Relaxed structures from a DFT study of Ge on As's site at the Ga core of the 90° Shockley partial in GaAs (F-43m)

They can include metastable forms and reference structures, such as a clean host or a free molecule. Learned potentials proposed many of the starting structures, and made any amorphous part.

The defect in the dipole's cell (As287Ga288Ge, charge +1), relaxed in r2SCAN:
576
Lattice="19.6274 -19.6999 0.0151 21.968 19.6999 -0.0305 0 0 16.0337" pbc="T T T"
Ga 18 -12.707 0.006
As 10.984 -10.265 0.02
As 17.968 -10.248 0.007
Ga 20.286 -9.431 0.005
As 20.323 -6.973 0.009
As 27.202 -6.99 0.002
Ga 22.639 -6.152 0.005
Ga 29.505 -6.199 0.022
Ga 8.608 -6.138 0.005
Ga 15.7 -6.142 0.003
As 8.505 -3.676 0.016
As 15.832 -3.682 0.001
As 22.761 -3.692 0.006
As 29.56 -3.742 0.014
Ga 18.19 -2.869 0.007
Ga 25.081 -2.864 -0.003
As 3.499 -0.416 0.023
As 18.521 -0.422 0.005
Ga 7.927 0.481 0.044
As 35.449 2.825 -0.002
As 21.143 2.87 0.002
As 14.379 3.008 0.021
Ga 23.475 3.707 -0.003
Ga 16.662 3.761 0.018
As 30.603 6.1 0.028
As 16.72 6.194 0.016
As 23.585 6.162 0
Ga 12.154 7.005 -0.003
Ga 19.015 6.997 0.005
Ga 25.915 6.975 0.001
Ga 32.941 6.95 -0.002
As 12.139 9.429 -0.004
As 19.029 9.442 0.006
As 25.951 9.435 -0.005
Ga 14.438 10.216 0.033
Ga 21.327 10.267 -0.006
Ga 28.277 10.257 0.003
As 21.286 12.722 -0.013
As 28.252 12.722 -0.016
Ga 16.692 13.468 -0.009
Ga 23.591 13.543 -0.02
Ga 18.851 16.798 -0.027
Ga 30.587 3.617 0.083
As 14.407 12.652 0.072
Ga 31.871 -3.015 0.215
Ga 13.897 0.627 0.303
As 32.428 -0.626 0.721
Ga 11.676 0.614 1.402
As 34.722 -0.616 1.735
As 12.257 -3.589 1.876
Ga 24.322 0.425 1.937
Ga 39.284 0.433 1.95
As 10.988 2.939 1.938
As 21.979 19.275 1.949
As 16.988 -16.816 2
Ga 19.29 -15.983 2.003
As 19.172 -13.532 2.004
As 26.047 -13.492 1.988
Ga 14.472 -12.745 2.012
Ga 21.474 -12.71 2.003
As 14.468 -10.263 2.009
As 21.439 -10.257 2.005
As 28.307 -10.243 1.996
Ga 30.617 -9.497 2.01
Ga 9.821 -9.401 2.026
Ga 16.8 -9.432 2.014
Ga 23.739 -9.431 2.005
As 30.606 -7.073 2.013
As 16.84 -6.963 2.022
As 23.768 -6.98 2.007
As 9.833 -6.91 2.013
Ga 19.176 -6.151 2.015
Ga 26.072 -6.173 2.003
Ga 12.183 -6.073 1.952
As 5.032 -3.671 2.015
As 19.304 -3.691 2.024
As 26.164 -3.717 2.002
Ga 35.105 -3.035 2.005
Ga 21.641 -2.859 2.008
Ga 28.467 -2.932 2.015
Ga 7.36 -2.811 2.047
Ga 14.694 -2.818 1.99
As 28.786 -0.476 1.951
As 21.964 -0.41 1.99
Ga 4.658 0.426 2.034
Ga 17.508 0.414 2.043
As 4.24 2.873 1.987
As 17.728 2.871 2.019
As 24.637 2.871 1.991
Ga 34.158 3.571 2.004
Ga 20.03 3.702 2.012
Ga 27.01 3.669 1.998
Ga 6.482 3.773 1.974
Ga 13.229 3.837 1.993
As 27.09 6.137 1.999
As 34.104 6.068 1.992
As 20.135 6.156 2.009
As 13.281 6.251 2.017
Ga 29.438 6.941 2.038
Ga 8.701 7.032 1.963
Ga 15.587 6.995 2.021
Ga 22.443 6.989 2.005
As 15.587 9.427 2.032
As 22.477 9.446 2.001
As 29.465 9.427 2.009
Ga 17.878 10.245 2.011
Ga 24.793 10.271 1.998
As 17.836 12.691 2.006
As 24.767 12.732 1.99
Ga 20.122 13.525 1.993
Ga 27.087 13.563 1.991
As 20.007 15.979 1.977
Ga 22.287 16.815 1.969
Ga 32.892 -6.297 2.118
As 15.22 -0.404 2.079
As 31.709 2.769 2.136
As 32.853 -3.868 2.24
As 7.046 -0.343 2.155
Ga 31.031 0.396 2.452
As 11.784 -0.379 3.686
Ga 11.188 -2.772 3.926
As 38.08 -0.43 3.892
Ga 27.64 0.405 3.906
Ga 35.696 0.414 3.868
Ga 9.858 3.824 3.947
As 20.44 -16.824 4.005
Ga 22.726 -15.989 4.008
As 15.678 -13.542 4.01
As 22.617 -13.54 4.007
Ga 17.999 -12.715 4.008
Ga 24.903 -12.709 4.005
As 10.985 -10.271 4.022
As 17.972 -10.257 4.012
As 24.863 -10.268 4.008
Ga 27.156 -9.467 4.003
Ga 13.306 -9.395 4.007
Ga 20.289 -9.437 4.01
As 20.326 -6.98 4.014
As 27.157 -7.038 4.01
As 13.327 -6.906 3.993
Ga 29.466 -6.329 4.016
Ga 22.639 -6.154 4.011
Ga 15.681 -6.114 4.026
Ga 8.677 -6.016 4.02
As 29.458 -3.916 4.004
As 36.236 -3.767 4.028
As 22.758 -3.698 4.01
As 15.78 -3.645 4.043
As 8.701 -3.502 4.018
Ga 3.785 -2.887 4.003
Ga 18.162 -2.851 4.028
Ga 25.072 -2.877 4.004
As 3.443 -0.428 3.976
As 25.339 -0.424 3.98
Ga 1.126 0.422 3.969
Ga 20.872 0.421 4.032
As 28.148 2.826 4.026
As 14.298 2.871 3.973
As 21.159 2.871 4.012
As 35.421 2.855 3.989
As 7.581 3.003 3.982
Ga 16.593 3.689 4.014
Ga 23.491 3.703 4.001
Ga 37.757 3.701 3.969
As 16.689 6.142 4.02
As 9.851 6.249 3.952
As 23.599 6.163 4.003
Ga 32.943 6.938 4.004
Ga 12.143 7.03 4.015
Ga 18.989 6.964 4.011
Ga 25.93 6.986 4.001
As 19.015 9.415 4.009
As 12.132 9.453 4.016
As 25.973 9.455 3.998
Ga 14.443 10.201 4.043
Ga 21.314 10.25 4.005
Ga 28.305 10.295 4.006
As 21.274 12.705 3.997
As 28.309 12.78 3.993
Ga 16.691 13.484 4.018
Ga 23.576 13.528 3.99
As 23.455 15.984 3.976
Ga 18.85 16.818 3.972
As 18.522 -0.408 4.09
Ga 14.077 0.398 4.072
Ga 30.571 3.609 4.131
As 30.598 6.094 4.07
As 14.424 12.628 4.081
Ga 31.667 -3.041 4.244
Ga 8.08 0.613 4.248
As 31.151 -0.639 4.771
Ga 10.304 0.606 5.33
As 28.848 -0.623 5.765
As 34.781 -0.481 5.919
Ga 39.24 0.42 5.909
As 10.948 2.926 5.911
As 21.96 19.279 5.93
As 16.959 -16.825 6.007
Ga 19.268 -15.993 6.007
As 19.159 -13.539 6.015
As 26.043 -13.495 6.018
Ga 14.509 -12.701 6.016
Ga 21.464 -12.717 6.012
As 21.43 -10.264 6.017
As 14.485 -10.233 6.01
As 28.308 -10.248 6.006
Ga 30.611 -9.475 6.035
Ga 9.821 -9.404 6.024
Ga 16.815 -9.422 6.016
Ga 23.73 -9.441 6.013
As 16.853 -6.962 6.018
As 23.754 -6.993 6.018
As 30.604 -7.048 6.042
As 9.83 -6.914 6.021
Ga 19.185 -6.151 6.019
Ga 26.058 -6.203 6.019
Ga 12.173 -6.061 6.015
As 26.125 -3.758 6.017
As 4.996 -3.707 6
As 19.313 -3.695 6.021
As 12.226 -3.57 6.02
Ga 28.424 -3.026 5.99
Ga 21.649 -2.864 6.017
Ga 35.08 -2.943 6.015
Ga 7.307 -2.832 5.99
As 6.737 -0.413 6.019
As 21.975 -0.417 6.033
Ga 4.461 0.416 6.011
Ga 24.297 0.436 6.006
As 4.231 2.879 5.997
As 17.702 2.864 6.022
As 24.619 2.88 6.014
Ga 13.239 3.721 5.979
Ga 20.02 3.688 6.012
Ga 26.977 3.696 6.004
Ga 34.239 3.687 6.032
Ga 6.487 3.77 5.997
As 20.127 6.146 6.014
As 34.159 6.147 6.005
As 13.262 6.167 5.998
As 27.079 6.156 6.013
Ga 8.704 7.02 5.965
Ga 15.561 6.964 6.024
Ga 22.439 6.975 6.007
Ga 29.423 6.968 6.046
As 15.577 9.404 6.043
As 22.471 9.432 6.006
As 29.459 9.444 6.019
Ga 17.872 10.221 6.013
Ga 24.787 10.252 6.003
As 17.839 12.666 6.009
As 24.752 12.711 5.993
Ga 20.117 13.525 5.998
Ga 27.069 13.536 5.992
As 19.999 15.983 5.98
Ga 22.28 16.818 5.975
Ga 32.9 -6.287 6.095
Ga 14.637 -2.792 6.069
Ga 17.33 0.42 6.089
As 31.911 2.822 6.149
As 32.867 -3.855 6.173
As 14.939 -0.341 6.219
Ga 32.554 0.442 6.455
As 10.174 -0.395 7.638
Ga 10.805 -2.796 7.93
As 25.501 -0.423 7.945
Ga 27.895 0.417 7.9
Ga 35.932 0.389 7.876
Ga 9.867 3.802 7.904
As 20.426 -16.825 8.013
Ga 22.712 -15.986 8.004
As 15.68 -13.532 8.023
As 22.619 -13.533 8.016
Ga 18 -12.707 8.023
Ga 24.901 -12.677 8.01
As 10.984 -10.264 8.03
As 17.968 -10.248 8.025
As 24.879 -10.236 8.019
Ga 13.311 -9.412 8.017
Ga 20.286 -9.431 8.022
Ga 27.183 -9.44 8.015
As 20.322 -6.973 8.028
As 27.202 -6.993 8.024
As 13.349 -6.934 8.004
Ga 22.639 -6.151 8.024
Ga 29.504 -6.199 8.04
Ga 8.602 -6.134 8.027
Ga 15.698 -6.139 8.025
As 36.228 -3.794 8.002
As 8.493 -3.676 7.999
As 15.825 -3.682 8.029
As 22.761 -3.692 8.025
As 29.561 -3.743 8.032
Ga 3.792 -2.895 8.014
Ga 18.183 -2.87 8.03
Ga 25.081 -2.864 8.016
As 3.395 -0.438 8.02
As 18.508 -0.423 8.049
As 38.229 -0.438 7.954
Ga 1.069 0.415 8.002
Ga 7.888 0.426 7.973
Ga 20.837 0.421 8.019
As 35.448 2.824 8.016
As 7.633 2.894 7.971
As 21.139 2.868 8.023
As 28.186 2.854 7.984
As 14.365 2.996 8.015
Ga 23.472 3.705 8.016
Ga 37.758 3.711 7.998
Ga 16.65 3.751 8.024
As 30.604 6.101 8.045
As 9.843 6.225 7.961
As 16.712 6.185 8.028
As 23.583 6.159 8.017
Ga 12.145 6.993 7.994
Ga 19.007 6.989 8.019
Ga 25.913 6.972 8.019
Ga 32.942 6.951 8.009
As 12.136 9.419 8.007
As 19.023 9.435 8.021
As 25.948 9.431 8.013
Ga 14.434 10.211 8.046
Ga 21.321 10.259 8.01
Ga 28.275 10.254 8.024
As 21.276 12.713 8.003
As 28.247 12.717 8.005
Ga 16.69 13.465 8.007
Ga 23.579 13.531 7.999
As 23.456 15.987 7.98
Ga 18.85 16.797 7.991
Ga 30.588 3.617 8.1
As 14.405 12.648 8.087
Ga 31.872 -3.015 8.233
Ga 13.895 0.613 8.299
As 32.431 -0.626 8.738
Ga 11.619 0.658 9.276
As 34.725 -0.618 9.752
As 12.222 -3.538 9.907
As 10.996 2.966 9.877
Ga 6.487 3.76 9.937
As 16.983 -16.817 10.021
Ga 19.285 -15.982 10.021
As 19.169 -13.531 10.023
As 26.047 -13.504 10.002
Ga 14.47 -12.743 10.029
Ga 21.47 -12.708 10.019
As 14.465 -10.261 10.026
As 21.438 -10.256 10.023
As 28.311 -10.266 10.016
Ga 30.617 -9.505 10.022
Ga 9.822 -9.399 10.033
Ga 16.798 -9.432 10.032
Ga 23.739 -9.431 10.024
As 30.605 -7.08 10.029
As 16.837 -6.964 10.042
As 23.768 -6.98 10.026
As 9.825 -6.92 10.029
Ga 19.173 -6.153 10.034
Ga 26.073 -6.174 10.023
Ga 12.158 -6.037 9.97
As 5.003 -3.697 10.016
As 19.302 -3.692 10.043
As 26.165 -3.718 10.02
Ga 35.105 -3.037 10.022
Ga 21.639 -2.86 10.026
Ga 28.469 -2.932 10.032
Ga 14.657 -2.825 10.01
As 28.789 -0.476 9.967
As 6.871 -0.439 9.996
As 21.964 -0.412 10.012
Ga 4.518 0.432 10.002
Ga 24.322 0.425 9.956
Ga 39.272 0.43 9.98
As 4.231 2.885 9.996
As 17.71 2.868 10.034
As 24.636 2.87 10.009
Ga 34.157 3.573 10.021
Ga 20.019 3.697 10.03
Ga 27.009 3.668 10.015
Ga 13.241 3.848 9.986
As 27.089 6.135 10.017
As 34.102 6.071 10.007
As 20.127 6.15 10.024
As 13.278 6.258 10.021
Ga 8.709 7.002 9.971
Ga 15.586 6.996 10.032
Ga 22.436 6.982 10.021
As 15.585 9.427 10.046
As 22.469 9.438 10.017
As 29.464 9.425 10.028
Ga 17.877 10.244 10.027
Ga 24.784 10.259 10.016
As 17.833 12.689 10.023
As 24.754 12.717 10.005
Ga 20.119 13.522 10.01
Ga 27.073 13.543 10.017
As 20.004 15.976 9.995
Ga 22.285 16.811 9.989
As 21.961 19.27 9.987
Ga 32.891 -6.301 10.134
Ga 7.349 -2.905 10.085
As 15.151 -0.404 10.122
Ga 17.461 0.416 10.081
Ga 29.437 6.942 10.054
As 31.71 2.77 10.153
As 32.853 -3.871 10.257
Ga 31.034 0.397 10.469
As 11.566 -0.336 11.694
As 38.075 -0.432 11.922
Ga 27.643 0.405 11.921
Ga 35.692 0.415 11.891
Ga 9.931 3.762 11.913
As 20.442 -16.824 12.023
Ga 22.724 -15.98 12.021
As 15.676 -13.542 12.027
As 22.616 -13.535 12.024
Ga 17.997 -12.716 12.026
Ga 24.904 -12.714 12.018
As 10.98 -10.268 12.038
As 17.97 -10.258 12.029
As 24.866 -10.272 12.025
Ga 27.162 -9.477 12.019
Ga 13.299 -9.388 12.02
Ga 20.287 -9.439 12.028
As 20.326 -6.982 12.031
As 27.159 -7.045 12.026
As 13.317 -6.897 12.001
Ga 29.467 -6.333 12.032
Ga 22.638 -6.154 12.028
Ga 15.673 -6.112 12.043
Ga 8.674 -5.987 12.032
As 29.459 -3.919 12.02
As 36.236 -3.769 12.046
As 22.759 -3.7 12.025
Ge 8.689 -3.525 12.019
Ga 3.797 -2.903 12.024
Ga 18.152 -2.854 12.043
Ga 25.073 -2.877 12.019
Ga 11.059 -2.778 11.955
As 3.445 -0.436 12.013
As 25.344 -0.424 11.995
Ga 1.124 0.421 12.002
Ga 20.86 0.419 12.048
Ga 7.505 0.637 12.024
As 28.149 2.827 12.042
As 14.279 2.892 11.989
As 21.151 2.868 12.028
As 35.418 2.856 12.008
As 7.609 3.026 11.991
Ga 16.591 3.692 12.032
Ga 23.485 3.699 12.017
Ga 37.755 3.701 11.988
As 16.685 6.146 12.036
As 9.851 6.2 11.973
As 23.594 6.158 12.019
Ga 32.942 6.942 12.021
Ga 12.14 7.019 12.024
Ga 18.988 6.964 12.028
Ga 25.924 6.98 12.018
As 12.127 9.444 12.031
As 19.014 9.415 12.026
As 25.966 9.445 12.015
Ga 21.313 10.249 12.022
Ga 28.294 10.29 12.022
As 21.273 12.705 12.014
As 28.312 12.762 12.007
Ga 16.689 13.481 12.035
Ga 23.576 13.526 12.008
As 23.459 15.983 11.994
Ga 18.851 16.816 11.992
As 15.77 -3.643 12.057
As 18.504 -0.409 12.108
Ga 13.968 0.432 12.086
Ga 30.571 3.611 12.147
As 30.597 6.095 12.087
Ga 14.44 10.195 12.058
As 14.421 12.623 12.097
Ga 31.668 -3.043 12.261
As 31.152 -0.64 12.787
As 28.848 -0.623 13.781
Ga 10.893 0.647 13.772
As 34.776 -0.481 13.938
Ga 39.249 0.421 13.935
As 16.963 -16.824 14.025
Ga 19.274 -15.993 14.026
As 19.16 -13.539 14.033
As 26.051 -13.495 14.032
Ga 14.507 -12.701 14.031
Ga 21.465 -12.717 14.033
As 21.43 -10.264 14.034
As 28.314 -10.26 14.021
As 14.483 -10.234 14.02
Ga 9.822 -9.406 14.048
Ga 16.813 -9.423 14.032
Ga 23.73 -9.442 14.027
As 16.852 -6.964 14.03
As 23.754 -6.994 14.033
As 9.824 -6.928 14.031
Ga 19.184 -6.153 14.034
Ga 26.058 -6.203 14.031
Ga 12.161 -6.066 14.027
As 26.125 -3.758 14.032
As 5.016 -3.694 14.03
As 19.314 -3.697 14.032
As 12.23 -3.571 14.005
Ga 28.424 -3.027 14.005
Ga 7.363 -2.895 13.963
Ga 21.649 -2.865 14.031
Ga 35.078 -2.944 14.032
As 21.98 -0.419 14.04
Ga 4.522 0.435 14.015
Ga 24.3 0.437 14.018
As 4.242 2.889 14.009
As 17.695 2.867 14.041
As 24.619 2.88 14.029
As 10.985 3.031 13.985
Ga 20.017 3.689 14.029
Ga 26.976 3.696 14.019
Ga 6.496 3.771 14.045
Ga 13.308 3.78 14.019
As 20.126 6.148 14.031
As 34.156 6.149 14.023
As 13.275 6.209 14.023
As 27.078 6.155 14.03
Ga 8.716 7.004 13.988
Ga 15.58 6.982 14.044
Ga 22.439 6.976 14.023
As 22.473 9.435 14.023
As 29.458 9.442 14.034
Ga 17.879 10.229 14.031
Ga 24.789 10.256 14.018
As 17.843 12.672 14.027
As 24.759 12.717 14.01
Ga 20.122 13.53 14.016
Ga 27.079 13.542 13.996
As 20.008 15.987 14
Ga 22.292 16.82 13.996
As 21.975 19.281 13.966
Ga 30.614 -9.478 14.052
As 30.604 -7.051 14.059
Ga 32.9 -6.289 14.112
Ga 14.626 -2.79 14.085
As 6.865 -0.425 14.074
Ga 17.301 0.425 14.097
Ga 34.237 3.689 14.05
Ga 29.421 6.969 14.064
As 15.583 9.417 14.061
As 32.866 -3.856 14.19
As 14.887 -0.327 14.22
As 31.91 2.823 14.166
Ga 32.55 0.442 14.473
As 10.205 -0.447 15.813
Ga 10.844 -2.875 15.944
Ga 27.895 0.417 15.916
Ga 35.93 0.391 15.892
As 20.44 -16.824 16.028
Ga 22.726 -15.989 16.035
As 15.68 -13.531 16.039
As 22.625 -13.535 16.033
Ga 24.904 -12.676 16.031
As 24.88 -10.235 16.031
Ga 13.313 -9.42 16.031
Ga 27.183 -9.436 16.025
As 13.354 -6.947 16.008
As 36.229 -3.792 16.019
Ga 3.819 -2.88 16.03
As 25.501 -0.423 15.959
As 38.226 -0.438 15.97
Ga 1.135 0.419 16.016
Ga 20.846 0.423 16.021
As 7.646 2.929 16.022
As 28.185 2.854 16
Ga 37.759 3.713 16.013
Ga 9.886 3.822 16.023
As 9.852 6.24 15.998
As 23.477 16 16.004
